Calculated properties

Q: What does r2SCAN+rVV10 give for Ge40Si27Se33 glass (at.%) (remark: a learned potential made the glass)?
A: The harmonic phonon specific heat at 500 K is 0.383 kJ/(kg K) and the harmonic phonon specific heat at 600 K is 0.387 kJ/(kg K).

Task: estimate the r2SCAN+rVV10 result for In2O3–SnO2–GeO2 glass (24.2 mol% In2O3, 48.4 mol% SnO2, 27.3 mol% GeO2) (remark: a learned potential made the glass).
Answer: harmonic phonon specific heat at 500 K 0.458 kJ/(kg K) and harmonic phonon specific heat at 600 K 0.474 kJ/(kg K)

Q: What does r²SCAN give for non-crystalline Fe68Ni12B12C8 (at.%) (remark: a learned potential made the glass)?
A: The harmonic phonon specific heat at 100 K is 0.237 kJ/(kg K), the harmonic phonon specific heat at 150 K is 0.336 kJ/(kg K), the harmonic phonon specific heat at 200 K is 0.395 kJ/(kg K), the harmonic phonon specific heat at 250 K is 0.432 kJ/(kg K), the harmonic phonon specific heat at room temperature is 0.457 kJ/(kg K) and the harmonic phonon specific heat at 400 K is 0.484 kJ/(kg K).

Task: estimate the r2SCAN+rVV10 result for Al0.58Hf0.27Si0.15O0.68N0.68 glass (remark: a learned potential made the glass).
Answer: harmonic phonon specific heat at 100 K 0.144 kJ/(kg K), harmonic phonon specific heat at 150 K 0.236 kJ/(kg K), harmonic phonon specific heat at 200 K 0.318 kJ/(kg K), harmonic phonon specific heat at 250 K 0.385 kJ/(kg K), harmonic phonon specific heat at room temperature 0.439 kJ/(kg K) and harmonic phonon specific heat at 400 K 0.513 kJ/(kg K)

Q: What does r2SCAN+rVV10 give for SnO2–In2O3–Ga2O3–SiO2 glass (46.7 mol% SnO2, 17.3 mol% In2O3, 16 mol% Ga2O3, 20 mol% SiO2) (remark: a learned potential made the glass)?
A: The harmonic phonon specific heat at 500 K is 0.500 kJ/(kg K) and the harmonic phonon specific heat at 600 K is 0.519 kJ/(kg K).

Q: What does r²SCAN give for non-crystalline Ti64Ni36 (at.%) (remark: a learned potential made the glass)?
A: The harmonic phonon specific heat at 100 K is 0.277 kJ/(kg K), the harmonic phonon specific heat at 150 K is 0.367 kJ/(kg K), the harmonic phonon specific heat at 200 K is 0.411 kJ/(kg K), the harmonic phonon specific heat at 250 K is 0.434 kJ/(kg K), the harmonic phonon specific heat at room temperature is 0.448 kJ/(kg K) and the harmonic phonon specific heat at 400 K is 0.462 kJ/(kg K).

Q: What does r2SCAN+rVV10 give for Al2O3–Nb2O5 glass (61 mol% Al2O3, 39 mol% Nb2O5) (remark: a learned potential made the glass)?
A: The harmonic phonon specific heat at 500 K is 0.741 kJ/(kg K) and the harmonic phonon specific heat at 600 K is 0.776 kJ/(kg K).

Task: estimate the r²SCAN result for non-crystalline Fe83P10C7 (at.%) (remark: a learned potential made the glass; some cells are partly ordered).
Answer: harmonic phonon specific heat at 500 K 0.475 kJ/(kg K) and harmonic phonon specific heat at 600 K 0.481 kJ/(kg K)

Task: estimate the r2SCAN+rVV10 result for amorphous Ga27Si19Sb8Te46 (remark: a learned potential made the glass).
Answer: harmonic phonon specific heat at 100 K 0.185 kJ/(kg K), harmonic phonon specific heat at 150 K 0.219 kJ/(kg K), harmonic phonon specific heat at 200 K 0.237 kJ/(kg K), harmonic phonon specific heat at 250 K 0.247 kJ/(kg K), harmonic phonon specific heat at room temperature 0.253 kJ/(kg K) and harmonic phonon specific heat at 400 K 0.260 kJ/(kg K)

Task: estimate the r²SCAN result for non-crystalline Ni51Ta49 (at.%) (remark: a learned potential made the glass).
Answer: harmonic phonon specific heat at 500 K 0.206 kJ/(kg K) and harmonic phonon specific heat at 600 K 0.207 kJ/(kg K)

Task: estimate the r2SCAN+rVV10 result for B7C74H19 glass (ρ = 2.886 g/cm³) (remark: a learned potential made the glass; the glass is under strong stress).
Answer: harmonic phonon specific heat at 500 K 1.35 kJ/(kg K) and harmonic phonon specific heat at 600 K 1.57 kJ/(kg K)

Task: estimate the r2SCAN+rVV10 result for amorphous As45Te29Se26 (remark: a learned potential made the glass).
Answer: harmonic phonon specific heat at 500 K 0.269 kJ/(kg K) and harmonic phonon specific heat at 600 K 0.270 kJ/(kg K)